First-principles data

cubic BeTe (beryllium telluride) (space group F-43m), -2.25% uniaxial strain along [110] by GFN1-xTB (tight binding) -> ΔE vs. the undeformed cell 5.265 meV/atom, uniaxial stress (+ tensile, − compressive) -3.540 GPa
Ni3Mg2Si Laves phase by HSE -> ΔHf -0.47 eV/atom
AgCuAl2Se4 (space group I-42m) by r²SCAN -> ΔHf -0.71 eV/atom
Ti2W7 (space group P-3m1) by HSE -> theoretical electronic band gap 0.00 eV
YZn2AlSi (space group Imm2) by HSEsol -> theoretical electronic band gap 0.00 eV
SnGeO3 (space group R-3) by DFT-LDA -> frequency of the lowest Γ-point optical mode (negative values denote imaginary frequencies) 114.6 1/cm
In2Al2N3Sb (space group Pm), +3% biaxial strain in the (100) plane by r²SCAN -> maximum first-shell N–neighbour separation r_max 2.054 angstrom, perpendicular strain ε⊥ along the (100) normal -1.814 %
Hg2AsI2 (space group P-1), at 2 GPa by r2SCAN+D3(BJ) (remark: without LO-TO splitting) -> top zone-centre optical mode 253 1/cm
orthorhombic AlZr (space group Pnma) by HSE -> density of electronic states g(E) within roughly 0.2 eV on either side of the Fermi level 0.325 states/eV per atom
hexagonal Nb3N (space group P-6m2) by PBEsol+DMFT -> theoretical electronic band gap 0.00 eV
BSeCl (space group Amm2), +1% uniaxial strain along [010] by rVV10 (remark: without LO-TO splitting) -> top zone-centre optical mode 944 1/cm
monoclinic MnMg2I6 (space group C2/m) by HSE -> theoretical electronic band gap 3.57 eV